DFT results

When Na2B2ZrO6 in R-3m, #166 is calculated with TASK, the orientationally averaged effective hole mass (harmonic average) is 1.714 m_0.
We ran mBEEF on Ir4P4TeSe3 in R3, #146 and found that its orientationally averaged effective hole mass (harmonic average) is 0.551 m_0.
We ran DFT-r2SCAN on Ba2HfPtO6 in Fm-3m (remark: doubtful) and found that its orientationally averaged effective hole mass (harmonic average) is 1.973 m_0.
We ran DFT-HSE06 on Ag2ZnSiS2TeSe in Cm, #8 and found that its orientationally averaged effective hole mass (harmonic average) is 0.574 m_0 and its ΔH_mix relative to Ag2ZnSiS2Se2 (Fmm2) and Ag2ZnSiS2Te2 (Fmm2) is -1.127 meV per atom.
When Ag3VTe4 in P-43m, #215 is calculated with DFT (LDA), the orientationally averaged effective hole mass (harmonic average) is 0.383 m_0, the modulus of rigidity (Hill average) is 10.00 GPa, the aggregate Young's modulus Y (VRH) is 26.50 GPa, the elastic stiffness coefficient c11 is 44.64 GPa, the elastic stiffness coefficient c12 is 15.65 GPa and the elastic stiffness coefficient c44 is 7.77 GPa.
When YAsO3 in R3m, #160 is calculated with DFT-PBEsol, the orientationally averaged effective hole mass (harmonic average) is 2.272 m_0, the modulus of rigidity (Hill average) is 21.31 GPa, the aggregate Young's modulus Y (VRH) is 58.27 GPa, the elastic stiffness coefficient c11 is 148.5 GPa and the elastic stiffness coefficient c12 is 98.28 GPa.
When Ag7TaO6 in R3, #146 is calculated with DFT-PBEsol, the orientationally averaged effective hole mass (harmonic average) is 1.668 m_0.
When Cs2Li4AsSb in Pmm2, #25 is calculated with HSEsol+SOC (remark: doubtful), the orientationally averaged effective hole mass (harmonic average) is 0.386 m_0.